DFT results

Ag2 S8 U3 (space group C2/m, monoclinic) by r²SCAN+rVV10 => convex hull distance ΔE_hull 75 meV atom⁻¹, energy of cohesion 4.99 eV atom⁻¹, mass density 6.18 g/cm³, SOC-corrected formation energy -1.235 eV atom⁻¹
Ba2 La1 Nb1 O6 (space group C2/m, monoclinic) by r2SCAN => hole effective mass along a* 2.3 m0, hole effective mass along the c axis 2.4 m0, hole effective mass along [010] 4.7 m0
Rh2 Zr1 (space group P63/mmc, hexagonal) by r2SCAN => compression modulus 204 GPa
Ta1 V1 W2 (space group F-43m, cubic) by r2SCAN => L* value 78, redness (a*) -1, CIELAB b* 0.00, CIE 1976 a,b chroma 1
F6 H1 K1 (space group C2/m, monoclinic) by r²SCAN shifted to the HSE06 gap => computed absorption onset energy minus bandgap 0.03 eV, photon energy at which the direct absorption coefficient reaches 10 μm⁻¹ 5.04 eV, α at 589 nm (direct transitions only) 0.00 per μm, limiting efficiency of a 0.5-micrometre-thick solar cell based on the direct absorption spectrum 0.0 %
Mn1 Pd9 V2 (space group P4/mmm, tetragonal) by r2SCAN => resistivity–mean free path product along the worst axis 31.8 ×10⁻¹⁶ Ω m²
Br2 Cl4 Np1 Tl2 (space group C2/m, monoclinic) by r²SCAN+U => NN Np–Cl separation 2.61 Å, NN Np–Br separation 2.77 Å, NN Tl–Cl separation 3.30 Å
In1 Sb2 Se1 (space group P21/m, monoclinic) by r²SCAN+rVV10 => g(E_F) 0.22 per eV per atom
Cs1 Mn1 O8 Sn3 (space group P1, triclinic) by r²SCAN+U shifted to the HSE06 gap => n_∞ 1.96, electronic part of the relative permittivity (ε_el) 3.84, index of refraction at 589 nm 2.01, zero-frequency electronic birefringence Δn(0) 0.121, birefringence (λ = 589 nm) 0.137, photon energy at which the direct absorption coefficient reaches 1 μm⁻¹ 2.94 eV
Fe6 Ir1 Pt1 (space group P4/mmm, tetragonal) by r2SCAN => volume-normalized absorption cross section of a small nanosphere in water (400–700 nm) 15 μm²/μm³, volume-normalized absorption cross section of a small nanosphere in water (700–1350 nm) 5.1 μm²/μm³
Hf1 Na2 Pa1 Te4 (space group P2/m, monoclinic) by r²SCAN+rVV10 => enthalpy of formation -1.01 eV atom⁻¹
Hg1 O3 Rb1 Y1 (space group P21/m, monoclinic) by r²SCAN+SOC => E_g (r2SCAN+SOC) 2.75 eV